AlN, C–vacancy complex (C_N–V_Al), total magnetic moment 0 μB for q = -2 and 1 μB for q = -3, metastable configuration at q = -2 / HSE06 (remark: the pair isn't bound at some charges) / ε(3−/2−) − Ev 3.10 eV / Ec − ε(3−/2−) 2.50 eV
borophosphosilicate glass with three B and two P to 14 Si (modelled as Si28B6P4O75), reaction B-O + CH3OH → B-OCH3 + H-O of one molecule with one B-O bond, at one 1.37 Å bond picked for a low transition state, with the attacked B bonded to 3 O, and the leaving O to 1 B and 1 Si at an angle of 125° to the bond, in the product / r2SCAN+rVV10 (remark: the glass is a bond-switching model) / attacked-B Bader charge 2.42 e / net Bader charge on the departing O -1.46 e / Bader charge of the oxygen from the molecule -1.39 e / transferred-H Bader charge 0.65 e
2H-MoS2 (P63/mmc) substitutionally doped with arsenic to 5.8×10²⁰ cm⁻³ (1.56% of the sulfur sites), periodically doped bulk layered solid, neutral dopants, cell held at the pristine r2SCAN+rVV10 size and shape, no spin-orbit interaction / HSE06 on r2SCAN+rVV10 geometries (remark: not checked against measurements) / EV − EF 0.326 eV / Fermi level position below the conduction band minimum 1.713 eV
gaseous Ga(hfac)(Me)2, from the crystal with space group I41/a, 8 formula units per primitive cell, hypothetical packing copied from the In analogue, an ordered model of a disordered crystal / rev-vdW-DF2 / lowest harmonic frequency 14 cm-1